Calculated properties

compound & space group & functional & volume [Å³ per atom] \\
\hline
Au3SF2 & Immm & vdW-DF3-opt1 & 16.8 \\